DFT results

## KNaO (#65)
RPA@r2SCAN results
energy of mixing from K2O and Na2O in the P42/mnm structure: 16.19 meV/atom